DFT results

Q: What does r2SCAN+rVV10 give for sulphuryl chloride (Fdd2)?
A: The calculated band gap is 4.3 eV.

Task: estimate the HSE06 result for Al₃Sn(BO₃)₄ (R32).
Answer: calculated band gap 1.1 eV

Task: estimate the r2SCAN+rVV10 result for tantalum pentachloride (C2/m).
Answer: calculated band gap 3.0 eV

Q: What does HSE06 give for strontium magnesium fluoride (P2₁/c)?
A: The calculated band gap is 9.2 eV.

Q: What does HSE06 give for BaGeAs₂ (C2/c)?
A: The calculated band gap is 1.2 eV.

Q: What does HSE06 give for C₅H₆ClN₃ (P2₁/c)?
A: The calculated band gap is 4.3 eV.

Q: What does HSE06 give for Ba₂Au₄In₃Bi (P4̄m2)?
A: The calculated band gap is 0.0 eV.

Q: What does HSE06 give for Rb₃TeO₄F (P4̄3m)?
A: The calculated band gap is 5.1 eV.

Task: estimate the r2SCAN result for SrAg₂BiF₈ (P1̄).
Answer: calculated band gap 0.0 eV

Q: What does HSE06 give for CdIn2SnAs4 (I-42m)?
A: The calculated band gap is 0.3 eV.

Q: What does r2SCAN give for V₂RuC (R3̄m)?
A: The calculated band gap is 0.0 eV.

Task: estimate the r2SCAN+rVV10 result for SrCaCuTe3 (Cmcm).
Answer: calculated band gap 0.0 eV